YCo3Cu2 in P6/mmm, Al substituting for Co, 1 in 18 / hybrid DFT (HSE06) / mean density of states in a window of roughly ±0.4 eV centred on EF: 0.274 states/eV per atom / spin polarization near EF: 11.06 % / cell spin magnetic moment: 25.5 μB / maximum atom-resolved spin moment: 1.886 μB
VCrPd6 in P4/mmm, point defect Ag_Pd (next to 4 Cr and 8 Pd), 1/24 substitution / DFT-PBEsol / mean density of states in a window of roughly ±0.4 eV centred on EF: 0.984 states/eV per atom / spin polarization near EF: 57.56 % / cell spin magnetic moment: 15.01 μB / maximum atom-resolved spin moment: 3.161 μB